Simulation summary

r2SCAN+rVV10 gives Be2Li3I7 (C2/m, #12) a net spin moment of 0.00 μ_B/atom.
r2SCAN+rVV10 predicts that K2ZnMo2O8·2H2O (P-1, #2) has a net spin moment of 0.00 μ_B/atom.
r2SCAN+rVV10 predicts that Be2K3F7 (C2, #5) has a net spin moment of 0.00 μ_B/atom.
r2SCAN+rVV10 predicts that Zr2SiAsPo2 (P-4m2, #115) has a net spin moment of 0.00 μ_B/atom.